α-cristobalite SiO2(101) with a single-silanol density of 4.9 nm⁻², reaction Zn-O-H* + Zr(NMe2)4 → Zn-O-Zr(NMe2)3* + HNMe2 (next cycle's ligand exchange; following O-H* + ZnMe2 → O-ZnMe* + CH4 and then O-ZnMe* + H2O → O-Zn(OH)* + CH4; the grafted Zn is bonded to one O and one OH of the surface), slab area 1.63 nm² per cell by r2SCAN+rVV10 -> post-reaction HOMO level of the slab relative to E_vac (any gaseous by-product removed) -5.13 eV, post-reaction slab LUMO (vs. vacuum, any volatile product removed) -0.98 eV, change in outward dipole moment per cell from the pre-reaction to the post-reaction surface (any gaseous product removed) 0.86 e Å